Calculated properties

1. Ti2Mn2Rh2AlGe (space group P-4m2): PET-OMat-S (machine-learned potential) volume 13.5 Å³ per atom
2. NbTaLi2O6 (space group R3, rhombohedral): DFT-r2SCAN volume 10.5 Å³ per atom
3. hexagonal Mn5Ge3 (space group P6_3/mcm, hexagonal), +1.2% biaxial strain in the (0001) plane: DFT-PBEsol volume 13.3 Å³ per atom
4. Mg3N2 (space group P6_3/mmc, hexagonal): DFT-PBEsol volume 12.6 Å³ per atom
5. Ta2Co2GeSi (space group Pmc21): vdW-DF2 volume 14.5 Å³ per atom
6. CoFe2Mn3 (space group Cm, monoclinic): MACE-MPA-0 (machine-learned potential) volume 11.4 Å³ per atom
7. Rb2SiSb2 (space group Ibam), -0.5% biaxial strain in the (010) plane: MACE-MPA-0 (machine-learned potential) volume 39.3 Å³ per atom
8. NiPtW6 (space group P4/mmm, tetragonal): DFT-r2SCAN volume 15.2 Å³ per atom
9. Co2CuFeLa4Ge8 (space group Cm, monoclinic), at 7.5 GPa: DFT-PBEsol volume 17.8 Å³ per atom
10. ScAgCu2F8 (space group I-4), +3.6% biaxial strain in the (001) plane: DFT-HSE06 volume 12.9 Å³ per atom
11. filled skutterudite Os4LaAs12, -1.6% uniaxial strain along [111]: PET-OMat-S (machine-learned potential) volume 18.8 Å³ per atom
12. NiPt4 (space group I4/mmm, tetragonal): DFT (LDA) volume 13.8 Å³ per atom
13. ScICl (space group P1): r²SCAN+D3(BJ) volume 29.3 Å³ per atom
14. Fe4ZrHf (space group P-3m1, trigonal): MACE-MPA-0 (machine-learned potential) volume 14.5 Å³ per atom
15. BiLa4Mg4P3O2 (space group Amm2, orthorhombic): DFT-r2SCAN volume 20.7 Å³ per atom
16. B4P3As (space group I-42m, tetragonal), -3% uniaxial strain along [001]: PET-OMat-S (machine-learned potential) volume 12.0 Å³ per atom
17. CuGePS (space group R3m, rhombohedral): DFT-PBEsol volume 18.4 Å³ per atom
18. Tl3RbCs2I6 (space group C2/m, monoclinic), -2.4% biaxial strain in the (001) plane: DFT-PBEsol volume 46.0 Å³ per atom
19. V3TaCs4N8 (space group P-4m2, tetragonal): DFT-r2SCAN volume 19.0 Å³ per atom
20. Hf2CAs (space group P6_3/mmc, hexagonal): DFT-HSE06 volume 15.8 Å³ per atom
21. Co3Pt2Mn (space group C2/m, monoclinic): DFT-r2SCAN volume 13.3 Å³ per atom
22. Ta2Ga3 (space group P-1): DFT-PBEsol (remark: doubtful: it relaxed to a cell whose proportions differ from the given one's by over 8%) volume 16.2 Å³ per atom
23. In2CdPd3Y3 (space group Amm2, orthorhombic): PET-OMat-S (machine-learned potential) volume 22.1 Å³ per atom
24. InCu2Sm2 (space group Cmmm, orthorhombic): MACE-MPA-0 (machine-learned potential) volume 22.7 Å³ per atom
25. In2CaPo4 (space group I422, tetragonal): DFT-PBEsol volume 34.8 Å³ per atom
26. AlGa (space group R-3m), -1% biaxial strain in the (0001) plane: MACE-MPA-0 (machine-learned potential) volume 17.2 Å³ per atom
27. Co6Hf7 (space group R-3m, rhombohedral): DFT-PBEsol volume 15.3 Å³ per atom
28. InScY6N8 (space group P2/m, monoclinic), -0.8% uniaxial strain along [100]: DFT-PBEsol volume 13.6 Å³ per atom
29. Be2SnGePAs3 (space group P1): DFT-HSE06 volume 20.2 Å³ per atom
30. Pd6RhCr (space group P4/mmm, tetragonal), -2% biaxial strain in the (110) plane: MACE-MPA-0 (machine-learned potential) volume 14.9 Å³ per atom
31. HgAsP (space group C2, monoclinic), -3.6% uniaxial strain along [010]: DFT-PBEsol volume 21.9 Å³ per atom
32. Ga2ZnGeN4 (space group I-42m, tetragonal): N12 volume 11.2 Å³ per atom